Calculations on orthorhombic Mg4AgGa3 (space group No. 51) with r2SCAN meta-GGA yield an interband imaginary permittivity ε″ at 0.5 eV of 152, an interband imaginary permittivity ε″ at 0.75 eV of 83, an interband imaginary permittivity ε″ at 1 eV of 46, an interband imaginary permittivity ε″ at 1.25 eV of 30, an interband imaginary permittivity ε″ at 1.5 eV of 22 and an interband imaginary permittivity ε″ at 2 eV of 11.

Calculations on orthorhombic BaSrAg10 (space group No. 47) with r2SCAN meta-GGA yield an interband imaginary permittivity ε″ at 3 eV of 2.1 and an interband imaginary permittivity ε″ at 5 eV of 4.5.

Calculations on cubic VFeRuSi (space group No. 216) with r2SCAN meta-GGA yield an interband imaginary permittivity ε″ at 0.5 eV of 43, an interband imaginary permittivity ε″ at 0.75 eV of 28, an interband imaginary permittivity ε″ at 1 eV of 34, an interband imaginary permittivity ε″ at 1.25 eV of 28, an interband imaginary permittivity ε″ at 1.5 eV of 28 and an interband imaginary permittivity ε″ at 2 eV of 27.

Calculations on monoclinic Zr3Au2Al4 (space group No. 12) with r2SCAN meta-GGA yield an interband imaginary permittivity ε″ at 0.5 eV of 41, an interband imaginary permittivity ε″ at 0.75 eV of 35, an interband imaginary permittivity ε″ at 1 eV of 30, an interband imaginary permittivity ε″ at 1.25 eV of 25, an interband imaginary permittivity ε″ at 1.5 eV of 23 and an interband imaginary permittivity ε″ at 2 eV of 19.